Computed values

Task: estimate the HSE06 ΔSCF on r2SCAN geometries result for a Zn atom (neighbours O at 1.93, 1.95 and 1.96 Å; H at 1.68 Å; nearest metal Ga at 3.05 Å; 1.68 Å from the defect) at an O vacancy holding one H (charge -1; as H on metal; the missing O was bonded to 2 In, 1 Ga and 1 Zn; nearest metals Zn at 1.9 Å, In at 2.3 Å, In at 2.3 Å, Ga at 2.5 Å and In at 3.4 Å) in amorphous 1:2:1 indium-gallium-zinc oxide (remark: not checked against measurements; a learned potential made the glass; it may ionize in a larger cell; metals trap two of the electrons, and in HSE06 such forms are almost never as stable as charge +1; without the cell's charged background, about 0.2 eV higher per unit of positive charge).
Answer: ΔBE(Zn 2p) relative to the Zn mean in the defect-free film -0.06 eV

Q: What does r2SCAN+rVV10//rev-vdW-DF2 give for the reaction Ru(C6H6)(chd)* → Ru(C6H6)* + chd* on Ru(10-15) precovered with 5.9 NH per nm² (1.69 nm² cell, chd: 1,3-cyclohexadiene) (remark: the same calculation in rev-vdW-DF2 missed its lab check on clean surfaces' barriers; the barrier may be far too high, as the path may not begin at the reactant's lowest pose; the layer rearranges into a higher form than its reference, and a lower one may exist; the search may have missed a lower arrangement of the layer; DFT didn't follow the whole path; it binds differently on the clean surface)?
A: The ΔEa,app (covered − clean), with gas-phase reference states is 2.75 eV.

Task: estimate the r2SCAN on HSE06 geometries result for the complex formed by La incorporated on the Zr sublattice and interstitial H in zircon (O4SiZr) (charge +1, spin 1/2, about C1 symmetry, nucleus: O with 1 Si at 1.67 Å and 2 Zr at 2.24 to 2.29 Å, 2.4 Å from the atom with the most spin) (remark: this charge is never the stable one).
Answer: ¹⁷O NQCC -3.51 MHz and Voronoi spin population of the atom 0.313 electrons

Task: estimate the r2SCAN-D4/SMD//B3LYP-D4 result for the oxidation of the Si–H bond in SiH2(OH)-H by H2O2 in aqueous solution (stepwise oxidative pathway, 1 M etchant, 3 added explicit waters) (remark: this method missed its lab check; the change with temperature is unreliable).
Answer: log10 k (Eyring, per bond, k in s⁻¹, 80 °C, 1 M etchant) 1.0

Task: estimate the optB88-vdW//rev-vdW-DF2 result for the reaction Al(CH3)2Cl* → Al(CH3)Cl* + CH3* on Al-terminated γ-TiAl(110) precovered with 8.8 Cl per nm² (simulation cell of 1.37 nm² in the surface plane) (remark: the same calculation in rev-vdW-DF2 missed its lab check on clean surfaces' barriers; the layer has a lower arrangement that the search missed; the barrier may be far too high, as the path may not begin at the reactant's lowest pose; the saddle has no imaginary mode on a rigid slab; the surface itself rearranges; counts from the reactant's rearranged layer; the top may be too high, as its layer is in a higher form than the reactant's; the search may have missed a lower arrangement of the layer; may include a further rebuilding of the surface; the layer is metastable; the saddle is mainly another motion than the bond's breaking).
Answer: Ea,app (from the gas-phase reactant) 1.63 eV

Q: What does r2SCAN with semicore states give for an O atom (bonded to 3 In and 1 Ga at 1.93 to 2.28 Å) in amorphous 4:1:1 indium-gallium-zinc oxide (quenched structure 6, no defects) (remark: such values missed their lab check; a learned potential made the glass; the sign means little, as η is near 1)?
A: The ¹⁷O quadrupole coupling constant (C_Q) is 2.22 MHz.

Q: What does r2SCAN on HSE06 geometries give for Ir incorporated on the Sn sublattice in rutile O2Sn (space group P4_2/mnm) (charge +1, spin 1, about D2h symmetry, nucleus: Sn with 6 O at 2.06 to 2.12 Å, 3.73 Å from the atom with the most spin, mean of 4 alike) (remark: the isotropic part lacks core polarization)?
A: The isotropic ¹¹⁹Sn hyperfine coupling constant A_iso is 18.6 MHz and the anisotropic part (A∥ − a)/2 of the ¹¹⁹Sn hyperfine interaction is 0.43 MHz.

Task: estimate the DD-RSH-CAM result for interstitial Pt in S3SeZn4 (space group P-43m) (ordered phase of the alloy) (remark: a lower state may be missing; spin-orbit coupling matters here, and is left out; less sure for a partly filled d or f shell; this method missed its lab check).
Answer: E(2+/0) - E_VBM 1.15 eV and E_CBM - E(2+/0) 2.56 eV

Q: What does r2SCAN give for AlN (space group F-43m) (in tension along [110], other stresses relaxed)?
A: The length of the most stretched Al–N bond at 0% tensile strain is 1.891 angstrom, the length of the most stretched Al–N bond at 1% tensile strain is 1.897 angstrom, the length of the most stretched Al–N bond at 2.5% tensile strain is 1.906 angstrom, the length of the most stretched Al–N bond at 5% tensile strain is 1.922 angstrom, the length of the most stretched Al–N bond at 7.5% tensile strain is 1.938 angstrom and the length of the most stretched Al–N bond at 10% tensile strain is 1.954 angstrom.

Task: estimate the rev-vdW-DF2//r2SCAN+rVV10 result for the ligand transfer F* + AlCl(CH3)2 → Cl* + AlF(CH3)2, which hands Cl to a top Y atom (originally bonded to 8 F) on YF3(010) (1.66 nm² cell) (remark: r2SCAN+rVV10 missed its lab check on barriers; a higher saddle may lie on the way; a lower path may exist).
Answer: reaction barrier with respect to the adsorbed reactant 0.33 eV, TS energy relative to separated reactants -0.96 eV, reverse reaction barrier with the products still adsorbed 0.73 eV and overall energy barrier, desorption included (largest energy rise from any state to any later state) 1.62 eV

Q: What does binary-encounter-Bethe (BEB) theory on G0W0 levels//ωB97X-D3(BJ) give for gaseous SnF(dmamp) (name: (1-dimethylamino-2-methyl-2-propoxo)fluorotin) (remark: this method missed its lab check)?
A: The maximum of the total ionization cross section σ_ion(E) for electron collisions is 26.1 Å².

Task: estimate the r2SCAN+rVV10 result for the etch step CH3F(g) → CH3 (on 1 Ge) + F (on 1 Si) (CH3F breaking its C-F bond) on bare Si0.5Ge0.5(100) in the p(2×2) buckled-dimer reconstruction (periodic slab with a lateral area of 1.22 nm²) (remark: not checked against measurements; one random arrangement of the alloy).
Answer: energy of adsorption before reaction (negative = favourable) -0.45 eV and E(product) − E(separated reactants) -3.20 eV

Task: estimate the r2SCAN result for an O atom (bonded to 3 In and 1 Zn; 2.95 Å from the defect) at an O vacancy holding one H (charge -1; as H on metal; the missing O was bonded to 5 Zn; nearest metals Zn at 1.8 Å, Zn at 1.9 Å, Zn at 2.1 Å, Zn at 2.2 Å and Zn at 2.3 Å) in amorphous In-Zn-O with In:Zn = 1:2 (remark: not checked against measurements; a learned potential made the glass; it may ionize in a larger cell; metals trap two of the electrons, and in HSE06 such forms are almost never as stable as charge +1; without the cell's charged background, about 0.2 eV higher per unit of positive charge; with the core hole its sign may differ).
Answer: initial-state contribution to the O 1s binding energy shift from the average over O atoms in the defect-free film 0.17 eV and initial-state O 1s core-level binding energy shift relative to the same atom in the defect-free structure -0.07 eV

Q: What does r2SCAN on HSE06 geometries give for an Y substitutional in C (space group Fd-3m) (charge 0, spin 1/2, about Cs symmetry, nucleus: C with 4 C at 1.50 to 1.59 Å and 1 Y at 2.39 Å, 1.5 Å from the atom with the most spin, mean of 2 alike) (remark: in a test radical the isotropic part was over 25% off the all-electron value)?
A: The isotropic ¹³C hyperfine coupling constant is -12.0 MHz and the dipolar part of the ¹³C hyperfine interaction, (A∥ − A_iso)/2 is 1.20 MHz.

Q: What does r2SCAN give for an extra hydrogen atom in an interstitial position near the SiO2/SiC(1-100) boundary (4H polytype) (1.8 Å into the amorphous SiO2 from interface 2, bonded to 1 O at charge +1, bonded to 1 C at charge -1, Fermi level at the VBM of 4H-SiC, against H2 molecules) (remark: one site in one model; the H stays a proton, with its electrons on the stack's own atoms; not checked against measurements)?
A: The formation energy of the defect with charge q = 0 is -0.16 eV.

Task: estimate the PBEsol on r2SCAN geometries result for Cu impurity in Si2Zr (space group Cmcm) (rich limits from the elemental reference phases or the onset of spontaneous vacancy formation, neglecting secondary compound phases) (remark: not checked against measurements).
Answer: equilibrium Ea for interstitial diffusion from the ground-state site, Zr-rich 3.76 eV and equilibrium Ea for interstitial diffusion from the ground-state site, Si-rich 2.62 eV

Task: estimate the r2SCAN with semicore states result for an O atom (bonded to 1 In and 2 Ga at 1.85 to 2.11 Å) (the lower in coupling of 2 such) in amorphous In-Ga-O with In:Ga = 1:2 (quenched structure 5, no defects) (remark: such values missed their lab check; a learned potential made the glass).
Answer: ¹⁷O quadrupole coupling constant (C_Q) 5.50 MHz

Task: estimate the r2SCAN+rVV10 result for the reaction C2H5* → C2H5(g) (desorption of a radical) at a surface N atom on otherwise H-terminated InN(000-1) (0.75 ML H coverage, H on an adjacent N, 1.30 nm² surface cell) (remark: not checked against measurements).
Answer: E_des 3.56 eV

Q: What does r2SCAN give for O_i in a-In-Ga-Zn-O (In:Ga:Zn = 2:3:1) (site hosting a peroxide anion at net defect charge 0, cation–O distances 2.09 Å (Ga), 2.26 and 2.42 Å (both In) for one atom, 2.18 and 2.28 Å (both In) for the other) (remark: a learned potential made the glass; not checked against measurements, and a related check on crystals missed; a single hole may be bound too weakly; one site in one model; includes a lasting rearrangement of the glass; a lower form of another sort isn't counted)?
A: The E_CBM - E(0/-) is 0.65 eV, the E_CBM - E(-/2-) is 1.38 eV, the E(0/-) - E_VBM is 1.05 eV and the E(-/2-) - E_VBM is 0.33 eV.

Q: What does LAK on r2SCAN geometries give for a Ga atom (bonded to 4 O; 2.32 Å from the defect) at interstitial H (charge +1; as a hydroxyl; nearest metals Ga at 2.3 Å, Ga at 2.6 Å, In at 2.7 Å, Zn at 3.0 Å and Ga at 3.2 Å) in amorphous 1:4:1 indium-gallium-zinc oxide (remark: such values missed their lab check; a learned potential made the glass)?
A: The C_Q(⁷¹Ga) is -10.6 MHz.

Q: What does HSE06 on r2SCAN geometries give for a Zn atom (bonded to 5 O; 3.57 Å from the defect) at interstitial H (charge +1; as a hydroxyl; nearest metals Ga at 2.4 Å, Zn at 2.5 Å, In at 2.9 Å, Zn at 3.0 Å and Ga at 3.3 Å) in InGaZnO4 quenched into the amorphous state at 3 K ps⁻¹ (remark: such values missed their lab check; a learned potential made the glass; the sign means little, as η is near 1)?
A: The ⁶⁷Zn NMR quadrupolar coupling parameter C_Q is 19.1 MHz.

Task: estimate the r2SCAN+rVV10 result for the etch step (*O)SnF3 + H2O(g) → *OH + SnF3(OH)(g) (H2O breaking the last Sn-O back bond; once the site has reacted with 2 HF; Sn in place of the reacting Si atom; the site also has a dative bond to *OH) on hydroxylated (101) face of α-cristobalite (SiO2) bearing 4.9 Q³ silanols per nm² (periodic slab with a lateral area of 1.63 nm²).
Answer: highest occupied level of the slab relative to the vacuum level before reaction -8.69 eV and vacuum-referenced lowest unoccupied eigenvalue of the slab prior to the step -3.07 eV

Q: What does PBEsol ΔSCF on r2SCAN+rVV10 geometries give for a C atom (bonded to N and 2 C; one of 2 alike) of intact adsorbed benzotriazole on fluorinated monoclinic HfO2(-111), with 18.3 F per nm² (coverage 0.76 per nm²) (remark: not checked against measurements; the surface is metastable, as it has a lower form; a bond of the surface opens)?
A: The core-level C 1s binding-energy shift (relative to C bonded to N and 2 C in gaseous benzotriazole, a mean over 2 such atoms) is 1.17 eV.

Task: estimate the r2SCAN+rVV10 result for the reaction Si-H + H2 → Si-H + H2 of one molecule with one Si-H bond in Si-rich a-SiN:H with 13 at.% H (Si52N56H16 model) (at one 1.49 Å bond picked as typical, with the attacked Si bonded to 1 H, 1 N and 2 Si, and the leaving H to 1 Si, in the product) (remark: the glass is a bond-switching model).
Answer: Si–H distance (attacked atom to the molecule's attacking atom) 1.49 angstrom